{"compound": "rutile SnO2", "space_group": "P42/mnm", "system": "Os on Sn's site, net spin 0 μB at charge +2 and 1 μB at charge +1, in a metastable form at charge +1", "method": "DD-r2SCAN + one-dimensional multiphonon theory with HSE06 coupling", "remark": "a lower electronic state was found; other routes probably dominate; such values missed their lab check badly, and real capture can be far faster", "hole-capture cross section of the +1 charge state at 300 K, direct multiphonon process [cm²]": 2.7e-24}
{"compound": "the reaction N2O* → N2* + O* on Rh(111) precovered with 2.5 Me-amd per nm²", "system": "1.57 nm² cell, Me-amd: N,N'-dimethylacetamidinate", "method": "RPBE//rev-vdW-DF2", "remark": "not checked against measurements", "surface reaction energy ΔE, each adsorbate in its own cell [eV]": -2.43}